With HSE06, we obtain for Cd-site In in wurtzite CdTe a transition level above valence band (+1/0) of 1.60 eV and a transition level below conduction band (+1/0) of 0.01 eV. In experiments on CdTe (F-43m), the defect level below the conduction band is 14.08 meV, or 0.01408 eV (for In, donor, Cd site, photoluminescence) and the defect level below the conduction band is 14 meV (for In, donor, Cd site).
With HSE06, we obtain for the (110) surface of MgZn2BeO4 (space group I-42m) (ending in O over 2 Zn, from the bulk band edges) an electron affinity of 3.10 eV.